Calculated properties

| Formula | Symmetry | Functional | L* | CIELAB a* (+ red, − green) | b* value | CIELAB chroma |
|---|---|---|---|---|---|---|
| Ca2FeO4 | I4/mmm | r2SCAN+U | 47 | 1 | -19 | 19 |
| LaNi5Ga2 | Immm | DFT-r2SCAN | 82 | 2 | 5 | 6 |
| tetragonal GaPd₆W | P4/mmm | DFT-r2SCAN | 85 | -5 | 1 | 5 |
| tetragonal Ga₃AuRu₂ | P4/mmm | DFT-r2SCAN | 74 | 1 | 2 | 3 |
| orthorhombic Cu₄Hf₂YSi₄ | Immm | DFT-r2SCAN | 76 | 2 | 0.00 | 2 |
| SrRuPF | P4/nmm | DFT-r2SCAN | 70 | -1 | 6 | 6 |
| hexagonal MoTiAs | P6̄2m | DFT-r2SCAN | 81 | 1 | 1 | 2 |
| trigonal Mg₂LaCaGe₂ | P3̄m1 | DFT-r2SCAN | 74 | -1 | 0.00 | 1 |